Computed values

compound	space group	case	method	remark	result
the reaction N2* → 2 N* on Si-terminated TiSi(210) (axes b < c < a)	-	-	r²SCAN+rVV10//rev-vdW-DF2	the same calculation in rev-vdW-DF2 missed its lab check	forward activation barrier from the adsorbed reactant 0.91 eV; energy of the activated complex relative to the reactant in the gas phase 0.23 eV
the aqueous cleavage of the Ge-S bond of Ge(OH)3-SGeH3 (a cluster model of sulfur-passivated germanium) by HF with H3O⁺	-	3 further explicit waters, etchant at 1 mol/L, its parts already together, associative path	ωB97M-V/C-PCM//B3LYP-D4	this method missed its lab check	Gibbs free energy barrier at 25 °C (largest rise from the reactants or any preceding minimum) 72.0 kJ/mol; common logarithm of the transition-state theory (TST) rate per bond per second with 1 molar pre-associated etchant at 25 °C 0.2
gaseous OsF2	-	name: osmium difluoride	ωB97M-V//ωB97X-D3(BJ)	-	spin multiplicity of the ground state 5
Al3Sc	Pm-3m	Al on Sc's site paired with one Sc vacancy	PBEsol + transition-state theory with r²SCAN vibrations	the same calculation in r2SCAN missed its lab check on diffusion in compounds	lg D of the migrating defect, D in cm² s⁻¹, 300 °C -29.1
gas-phase ion-pair formation e⁻ + SiMe(OEt)3 → SiMe(OEt)2⁺ + OEt⁻ + e⁻	-	-	r²SCAN-D4//ωB97X-D3(BJ)	not checked against measurements	0 K thermochemical threshold energy 9.23 eV
a-InGaZnO4 (low density, 4.75 g/cc)	-	Ga atom (neighbours O at 1.85, 1.90, 2.03 and 2.18 Å; H at 1.55 Å; nearest metal In at 2.87 Å; 1.55 Å from the defect) at interstitial H (charge -1; as H on metal; nearest metals Ga at 1.6 Å, In at 2.6 Å, Zn at 2.7 Å, In at 3.4 Å and Ga at 3.6 Å)	LAK on r²SCAN geometries	such values missed their lab check; a learned potential made the glass; usually not the lowest form at this charge	C_Q(⁷¹Ga) -35.5 MHz; asymmetry parameter η of the electric field gradient tensor 0.24
adsorbed NH2 on the (10-11) surface of ruthenium	-	0.93 nm² surface supercell	r²SCAN+rVV10//rev-vdW-DF2	-	mean formation energy per adsorbate at 15.1 per nm², against NH3(g) and H2(g) -0.06 eV
one extra H2O molecule (intact or dissociated into two OH groups) in amorphous In-Ga-Zn-O (In:Ga:Zn = 1:1:2)	-	charge 0, as two hydroxyls, with O bonded to Zn at 1.94 Å, Zn at 2.00 Å, In at 2.35 Å, and O bonded to Zn at 2.05 Å, In at 2.21 Å	r2SCAN	a learned potential made the glass	highest harmonic frequency from a partial Hessian of the defect atoms only 3739 1/cm; mean Bader atomic charge Q_B of the specified O atoms -1.25 e
acetic acid adsorbed on AlN(0001), with NH2 on three in four of the top Al atoms and NH3 on the rest	-	coverage 1.00 per nm², reacted: split into C2H3O2 (unbound) and H (on N), 1 O-H bond opened	HSE06-D3//r²SCAN+rVV10	not checked against measurements; the slab has an unscreened polarization field; other products may be lower	reactive adsorption energy from the gas (negative if exothermic) -0.87 eV
SiO2 on (001) silicon (model 3)	-	O atom (bonded to 2 Si at 1.59 to 1.65 Å with an angle of 164°; 1.6 Å from the defect's centre; 0.3 Å into the amorphous SiO2 from the interface) at a Si dangling bond (backed by two Si and one O) (charge +1; 1.0 Å into the Si from the interface) in a stack	HSE06 ΔSCF	atoms' shifts narrowly missed their lab check; one small model of the interface	O 1s binding energy shift relative to the average inside the defect-free amorphous SiO2 -0.07 eV
the aqueous cleavage of the In-O bond of In(OH)F(H2O)-OIn(OH)2(H2O) (a cluster model of In2O3) by HF with H3O⁺	-	3 further explicit waters, etchant at 1 mol/L, its parts already together, a path on which the metal first binds the new group	r²SCAN-D4/SMD//B3LYP-D4	this method missed its lab check; includes the metal's uptake of water; the metal may hold too few waters; forms with a further bridge, which can be much lower, were left out	Gibbs free energy of the reactant complex relative to the separated reactants at 25 °C -107.6 kJ/mol; first transition-state free energy referenced to the reactants at infinite separation (indium–fluorine bond formation, 25 °C) -95.0 kJ/mol; ΔG(separated reactants → intermediate) at 25 °C, with the bond still intact and a new ligand other than water on the metal -135.5 kJ/mol; ΔG of TS2 vs. separated reactants (In–O cleavage, 25 °C) -91.0 kJ/mol; Gibbs energy ΔG of the post-reactive complex relative to the reactants at infinite separation (25 °C) -98.4 kJ/mol
Sb substituting for Si at the Σ5 (310)[001] symmetric tilt grain boundary in fluorite CoSi2	-	one solute atom per 0.89 nm²	r2SCAN	not checked against measurements	ΔE_seg for the lowest-energy segregation site, bulk CoSi2 substitutional reference (negative = attractive) -0.75 eV